Calculations on a N–C defect pair (N_B–C_B) in h-boron nitride (at the measured lattice, charge -1, C1 symmetry, atom: the defect's N, with 2 N as neighbours) with DFT-r2SCAN (remark: the structure may be metastable in r2SCAN) yield an interbond angle N–N–N of 110 °.